DFT results

formula & space group & functional & result & measured \\
\hline
magnesium telluride (MgTe) & P$\bar{3}$m1 & rev-vdW-DF2 & mass per unit volume 3.806 g cm⁻³; mean nearest-neighbour (NN) spacing 2.798 Å; cell parameter a 4.667 Å; average distance from the Mg site to its 7 nearest neighbors 3.095 Å & MgTe (wurtzite, P63mc): density = 3.85 g/cm³ \\
indium monoxide (InO) & P4$_{1}$2$_{1}$2 & DFT-r2SCAN & mass per unit volume 4.940 g cm⁻³; mean nearest-neighbour (NN) spacing 2.068 Å; cell parameter a 5.899 Å; lattice constant c 10.11 Å; average distance from the In site to its 3 nearest neighbors 2.097 Å & - \\
LiAl$_{2}$NbO$_{6}$ & R3 & DFT-PBEsol & mass per unit volume 4.383 g cm⁻³; mean nearest-neighbour (NN) spacing 1.896 Å; cell parameter a 4.967 Å; lattice constant c 13.29 Å; average distance from the Al site to its 3 nearest neighbors 1.878 Å & - \\
C7H4BrNS & P21 & HSE06+D3 & mass per unit volume 1.930 g cm⁻³; mean nearest-neighbour (NN) spacing 1.255 Å; cell parameter a 4.032 Å; b lattice parameter 9.716 Å; lattice constant c 9.486 Å; interaxial angle β in the conventional cell 97.51 ° & - \\
NbW$_{7}$ & P4/mmm & DFT-r2SCAN & mass per unit volume 17.72 g cm⁻³; mean nearest-neighbour (NN) spacing 2.755 Å; cell parameter a 4.505 Å; lattice constant c 6.370 Å; average distance from the Nb site to its 8 nearest neighbors 2.766 Å & - \\
Ba2SrWSe6 & C2/m & DFT-HSE06 & mass per unit volume 5.598 g cm⁻³; mean nearest-neighbour (NN) spacing 2.705 Å; cell parameter a 12.63 Å; b lattice parameter 7.362 Å; lattice constant c 7.757 Å; interaxial angle β in the conventional cell 123.0 ° & - \\
ZrCrGaC & P3m1 & DFT-r2SCAN & mass per unit volume 6.477 g cm⁻³; mean nearest-neighbour (NN) spacing 2.291 Å; cell parameter a 3.155 Å; lattice constant c 26.75 Å; average distance from the Cr site to its 3 nearest neighbors 2.034 Å & - \\
Zn$_{3}$Cd$_{3}$Se$_{5}$Te & C2/m & DFT-r2SCAN & mass per unit volume 6.494 g cm⁻³; mean nearest-neighbour (NN) spacing 2.603 Å; cell parameter a 12.85 Å; b lattice parameter 5.600 Å; lattice constant c 8.012 Å; interaxial angle β in the conventional cell 110.5 ° & - \\
FeCoNi$_{4}$ & C2/m & DFT-PBEsol & mass per unit volume 9.227 g cm⁻³; mean nearest-neighbour (NN) spacing 2.441 Å; cell parameter a 7.769 Å; b lattice parameter 3.485 Å; lattice constant c 4.897 Å; interaxial angle β in the conventional cell 108.4 ° & - \\
VFeGaC & P63mc & DFT-PBEsol & mass per unit volume 7.074 g cm⁻³; mean nearest-neighbour (NN) spacing 2.105 Å; cell parameter a 2.901 Å; lattice constant c 12.14 Å; average distance from the Fe site to its 3 nearest neighbors 1.922 Å & - \\
LiAgAl$_{2}$Se$_{4}$ & I$\bar{4}$ & DFT-HSE06 & mass per unit volume 4.192 g cm⁻³; mean nearest-neighbour (NN) spacing 2.452 Å; cell parameter a 5.944 Å; lattice constant c 10.87 Å; average distance from the Al site to its 4 nearest neighbors 2.397 Å & - \\
monoclinic lead manganese tungstate & C2/m & DFT-r2SCAN & mass per unit volume 9.415 g cm⁻³; mean nearest-neighbour (NN) spacing 2.084 Å; cell parameter a 9.820 Å; b lattice parameter 5.698 Å; lattice constant c 5.802 Å; interaxial angle β in the conventional cell 125.5 ° & - \\